Cu2ZnGeS3Te (Cm, #8); r2SCAN meta-GGA; length of lattice vector a 7.785 Å; b 7.657 Å; unit cell dimension c 6.694 Å
MoRh2Al (P4/mmm, #123), point defect V_Mo^×, 32-atom supercell, referenced to the pure elements; r2SCAN meta-GGA; formation energy E_f 3.03 eV
MgSi2O5 (Cmcm, #63), (001) slab, t_film = 19.2 Å; r2SCAN meta-GGA; E_vac − E_CBM 3.38 eV
Y6P5As (C2/m, #12), (010) slab, t_film = 6.0 Å; r2SCAN meta-GGA; vacuum work function 3.81 eV
TiCu2 (P6/mmm, #191), (10-10) slab, t_film = 7.3 Å; optB86b-vdW (remark: doubtful: it includes the strain energy of another functional's geometry); surface formation energy 2.31 J/m^2
Sc2GeSb2Te7 (P-3m1, #164), point defect P_Te (next to 3 Sc), 1 out of 21; r2SCAN+rVV10; length of lattice vector a 4.181 Å; unit cell dimension c 23.78 Å; average bond length at the dopant site (3 nearest neighbors) 2.497 Å; relative variation of the volume per atom -2.615 %
WPt2 (Immm), Cd substituting for W, 1 in 9; DFT (PBEsol); substitution energy 1.24 eV
IrCo2Al4 (Cmmm); r2SCAN meta-GGA; near-Fermi-level density of states (DOS, window half-width ≈ 0.4 eV) 0.423 states/eV per atom; Hill shear modulus 99.96 GPa; aggregate Young's modulus Y (VRH) 252.2 GPa; Poisson's ratio (Voigt–Reuss–Hill average) 0.262; polycrystalline longitudinal sound velocity 6.485 km s⁻¹; isotropic aggregate VS 3.685 km s⁻¹
Ti2MoNi (P4/mmm), (110) surface, 6.6 Å film; v2-sregTM; vacuum work function 4.46 eV
Hf2BN (Cmcm, #63), point defect V_Hf^× (5-fold site), 32 atoms/cell; r2SCAN+SOC; near-Fermi-level density of states (DOS, window half-width ≈ 0.4 eV) 0.244 states/eV per atom
NaInSe2 (R-3m, #166), point defect Hg_In, 1 out of 7; r2SCAN meta-GGA; length of lattice vector a 4.002 Å; unit cell dimension c 20.85 Å; average bond length at the dopant site (6 nearest neighbors) 2.835 Å; relative variation of the volume per atom 0.317 %
Sr2Zn4Ga3Ge (C222, #21), point defect Ga_Zn^× (site 1 of 3), 30 atoms/cell; HSE06 hybrid DFT; near-Fermi-level density of states (DOS, window half-width ≈ 0.4 eV) 0.281 states/eV per atom
Ta3W2N5 (Amm2), neutral Ta vacancy (site 3 of 3), 50-atom cell; DFT (PBEsol); near-Fermi-level density of states (DOS, window half-width ≈ 0.4 eV) 0.286 states/eV per atom
AuCuInSn3 (P3m1, #156); HSE06 hybrid DFT; near-Fermi-level density of states (DOS, window half-width ≈ 0.4 eV) 0.339 states/eV per atom
Cs2PuCl6 (P-3m1, #164), point defect Se_Cl, 1 out of 18; r2SCAN meta-GGA (remark: doubtful: the cell isn't fully relaxed); cell spin magnetic moment 11 μB; max. atomic spin moment ms 4.171 μB
LiAlTe2 (I-42d, #122), (110) slab, t_film = 15.7 Å; HSE06 hybrid DFT; calculated electronic band gap 2.92 eV
Sn2Ge3SeTe4 (Cm, #8), point defect V_Te^× (site 2 of 4), 30-atom supercell, referenced to the pure elements; DFT-LDA (remark: doubtful: it includes the strain energy of another functional's geometry); formation energy E_f 2.74 eV
Li8SO3 (Pm-3m, #221); DFT (PBEsol) (remark: doubtful: the cell and its end members may not have kept one structure); E_mix (ref. Li2S and Li2O, both Fm-3m) 110.6 meV/atom
ScOBr, sheet; BLYP; E_vac − E_CBM 3.81 eV
HgBa2CuO4 (P4/mmm, #123); PBEsol+D3(BJ); near-Fermi-level density of states (DOS, window half-width ≈ 0.4 eV) 0.106 states/eV per atom
In2AlAs2Sb (C2/m, #12); r2SCAN meta-GGA; calculated electronic band gap 0.00 eV
HfTi4C5 (I4/mmm, #139); HSE06 hybrid DFT (remark: doubtful: it includes the strain energy of another functional's geometry); enthalpy of formation -0.98 eV per atom
Sc4Au2AgGa (R-3m, #166), (11-20) slab, t_film = 4.7 Å; DFT (PBEsol); vacuum work function 3.78 eV
TiCuAl (P-6m2, #187), point defect V_Ti^×, 36 atoms/cell; HISS; near-Fermi-level density of states (DOS, window half-width ≈ 0.4 eV) 0.488 states/eV per atom